We ran LAK on r2SCAN geometries on an O atom (bonded to 3 In; to 3 In and 1 Zn without the defect; 3.80 Å from the defect) at an O vacancy holding one H (charge -1; as H on metal; the missing O was bonded to 1 In and 2 Zn; nearest metals Zn at 1.2 Å, In at 1.9 Å, Zn at 2.1 Å, Ga at 3.1 Å and Zn at 3.7 Å) in amorphous InGaZnO4 of low density (5.53 g/cm³) (remark: such values missed their lab check; a learned potential made the glass; metals trap two of the electrons, and in HSE06 such forms are almost never as stable as charge +1; includes a lasting rearrangement of the glass) and found that its C_Q(¹⁷O) is 5.03 MHz.

When one Pd atom on free-standing graphene with a Stone-Wales defect is calculated with RPBE on r2SCAN+rVV10 geometries (remark: the same calculation in r2SCAN+rVV10 missed its lab check), the binding strength at the deepest site, measured from the isolated atom (positive if bound) is 1.11 eV and the energy at the most stable site relative to an adatom on the pristine sheet is -0.46 eV.